Simulation summary

compound  symmetry  system  method  remark  mean QTAIM charge q(Hf) of 2 atoms 3.0 Å from the centre of the defect [e]  Bader charge of one Hf atom 3.1 Å from the defect center [e]  Bader charge of one O atom 3.3 Å from the defect center [e]  Bader charge of one Hf atom 3.3 Å from the defect center [e]  Bader charge of one O atom 3.4 Å from the defect center [e]  Bader charge of one O atom 4.0 Å from the defect center [e]
monoclinic hafnia  P2<sub>1</sub>/c, monoclinic  W<sub>i</sub> center, q = +4  r2SCAN  the ground state's spin is unsure  2.61  2.63  -1.35  2.67  -1.34  -1.28